compound  theory  remark  result
amorphous Zr38Al37Y25 oxynitride with 25% N  r2SCAN with HSE06's shift  a learned potential made the glass  calculated optical gap E_opt from Tauc extrapolation 3.85 eV; n(633 nm) 2.150
amorphous Si26As14Te48S12  r2SCAN  a learned potential made the glass  static dielectric constant ε0 10.3
non-crystalline B2O3-P2O5-CaO (molar ratio 52.1:18.8:29.1)  r2SCAN+rVV10  a learned potential made the glass  mass per unit volume 2.435 g/cm3; Young's modulus E 53.5 GPa; mean coordination of the cations 3.94; mean bond distance 1.701 angstrom; ΔEf -2.65 eV/atom
non-crystalline HfO2-TiO2-ZrO2-Al2O3 (molar ratio 46.9:25:24:4.2)  r2SCAN+rVV10  a learned potential made the glass  mass per unit volume 6.854 g/cm3; Young's modulus E 137 GPa; mean coordination of the cations 6.15; mean bond distance 2.065 angstrom; ΔEf -3.57 eV/atom
a-Mo65Si35  r2SCAN  a learned potential made the glass  mass per unit volume 8.084 g/cm3; mean coordination number ⟨r⟩ 12.3; mean bond distance 2.782 angstrom; ΔEf -0.0882 eV/atom
non-crystalline B11C16N26Si47 (density 2.835 g/cm³)  r2SCAN  a learned potential made the glass  static dielectric constant ε0 12.7
non-crystalline HfO2-Ta2O5-ZrO2 (molar ratio 72.1:9.3:18.6)  r2SCAN with HSE06's shift  a learned potential made the glass  calculated optical gap E_opt from Tauc extrapolation 5.09 eV; n(633 nm) 2.117
non-crystalline Se56.4S26.6Sb12Ge5  a learned potential  -  density (d) 3.920 g/cm3; atomic number density ρ0 33.09 atoms/nm³